HSE06 gives tolbachite (copper(II) chloride) (C2/m) a theoretical least direct gap of 2.90 eV.

r²SCAN gives Bi₆IrO₁₂ (R3̄) an energy of formation of -1.18 eV per atom.

r2SCAN+rVV10 gives the (11-20) surface of Sb3AsO6 (R-3m) a surface energy of 0.22 J/m².

r2SCAN+rVV10 predicts that KCd2AlTe4 (I-42m) has a density of 4.86 g/cm³, an energy above competing phases of 90 meV/atom and a cohesive energy of 2.81 eV/atom.